DFT results

We ran PBEsol on the band of the symmetric C-H stretch of CH2 bonded to two C (mixed with the symmetric C-H stretch of CH2 bonded to C and Si; one mode per cell) at the reacting site after the step O-H* + Si(nPr)Cl3 → O-Si(nPr)Cl2* + HCl on OH-terminated amorphous SiO2 (4.1 OH nm⁻²) (1.5 nm² cell) (remark: not checked against measurements; one small patch, and a learned potential made the glass; the product may have lower forms) and found that its integrated IR absorption intensity per cell, polarised along the surface normal is 0.5 km/mol.
When the Hf_{Zn} defect in ZnInGaO4 [R3m] (ordered model, charge +2, no free-carrier scattering, averaged over directions) is calculated with PBEsol (partly with r2SCAN force constants) + T-matrix and Boltzmann transport (remark: the same calculation in r2SCAN missed its lab check on dopants that give free carriers; the defect's scattering is probably a little low; the real, disordered material conducts heat much less well), the critical defect density nc for a 10% loss of lattice thermal conductivity (LTC) at 300 K is 3.4e+19 cm^-3 and the critical defect density nc for a 50% loss of lattice thermal conductivity (LTC) at 300 K is 6.8e+20 cm^-3.